zirconium germanate [I41/amd] by GGA-PBEsol → formation energy -2.6 eV/atom
Zr2Ni2GaSb [I-42d] by HSE → formation energy -0.8 eV/atom
Re8CrFeSi6 [I-42m] by MACE-MPA-0 (machine-learned potential) → formation energy -0.2 eV/atom
Pd4Te [P-421c] by GGA-PBEsol → formation energy -0.2 eV/atom
TiWNi2Si2 [P21/m] by GGA-PBEsol → formation energy -0.7 eV/atom
CaY4Rh5 [P4/mmm] by MS-B86bl (remark: doubtful: it includes the strain energy of another functional's geometry) → formation energy -0.7 eV/atom
Sc8Ag3AuHg2Al2 [Cm] by GGA-PBEsol → formation energy -0.5 eV/atom
Mg8PdAu2 [Immm] by r²SCAN+SOC (remark: doubtful: it includes the strain energy of another functional's geometry) → formation energy -0.4 eV/atom